| Compound | Case | Functional | Remark | Result |
|---|---|---|---|---|
| HfO<sub>2</sub>:Gd (Pca2₁, 6.25% cation-site substitution, 1.56% of O sites vacant for charge balance) | biaxially strained (-2%) (111) film, single Hf<sub>30</sub>Gd<sub>2</sub>O<sub>63</sub> SQS, coherent polarization reversal, O-crossing path through Pbcm (cation planes traversed) | LDA | not checked against measurements | barrier height for polarization switching 144.5 meV per formula unit; energy difference between the reversed and initial states at fixed dopant positions 8.8 meV per formula unit; half the switched polarization along c 65.6 μC cm⁻² |
| wurtzite AlN with 16.7% Ca and 16.7% Si on the cation sublattice | (0001) film, +1% biaxial strain, one Al<sub>32</sub>Ca<sub>8</sub>Si<sub>8</sub>N<sub>48</sub> SQS, lowest-barrier unconstrained switching path found, 48 f.u. | HSE06 on r2SCAN+rVV10 geometries | not checked against measurements | barrier height for polarization switching 68.0 meV per formula unit |
| Y/W co-substituted Pca2₁ Hf<sub>0.5</sub>Zr<sub>0.5</sub>O<sub>2</sub> (Y on 6.25% of cation sites, W on 3.12% of cation sites) | unstressed, one Zr<sub>15</sub>Hf<sub>14</sub>Y<sub>2</sub>WO<sub>64</sub> SQS, uniform polarization inversion, polar → tetragonal → reversed polar | PBEsol | not checked against measurements | barrier height for polarization switching 45.7 meV per formula unit; energy difference between the reversed and initial states at fixed dopant positions -5.2 meV per formula unit; half the switched polarization along c 53.2 μC cm⁻² |
| Hf<sub>0.5</sub>Zr<sub>0.5</sub>O<sub>2</sub> (Pca2₁) doped with Sn at 6.25% of the cation sublattice | biaxially strained (-2%) (111) film, single Hf<sub>15</sub>Zr<sub>15</sub>Sn<sub>2</sub>O<sub>64</sub> SQS, coherent polarization reversal, O-crossing path through Pbcm (cation planes traversed) | r2SCAN+rVV10 | not checked against measurements | barrier height for polarization switching 130.1 meV per formula unit; energy difference between the reversed and initial states at fixed dopant positions -2.4 meV per formula unit; half the switched polarization along c 66.4 μC cm⁻²; spontaneous polarization in the film thickness direction 39.6 μC cm⁻² |
| wurtzite AlN with 16.7% Zn and 16.7% Ge on the cation sublattice | σ = 0, Al<sub>32</sub>Zn<sub>8</sub>Ge<sub>8</sub>N<sub>48</sub> SQS (one configuration), lowest path found for P reversal of 48 f.u., no constraint on the path | PBEsol | not checked against measurements | barrier height for polarization switching 84.3 meV per formula unit |
| ZrO<sub>2</sub> in the polar orthorhombic phase (space group Pca2_1, No. 29) with uncompensated V_O on 1.56% of O sites | (111) film, 0% biaxial strain, Zr<sub>32</sub>O<sub>63</sub> supercell, uniform switching with polar and spacer layers exchanging roles | HSE06 on r2SCAN+rVV10 geometries | not checked against measurements | barrier height for polarization switching 39.7 meV per formula unit |
| wurtzite AlN with Nd on 4.17% of the cation sites | stress-free, one quasi-random Al46Nd2N48 cell, lowest unconstrained path found for polarization reversal in 48 formula units | PBEsol | not checked against measurements | barrier height for polarization switching 80.8 meV per formula unit |
| wurtzite GaN with 12.5% Be and 12.5% Hf on the cation sublattice | σ = 0, Ga<sub>36</sub>Be<sub>6</sub>Hf<sub>6</sub>N<sub>48</sub> SQS (one configuration), lowest path found for P reversal of 48 f.u., no constraint on the path | PBEsol | not checked against measurements | barrier height for polarization switching 85.0 meV per formula unit |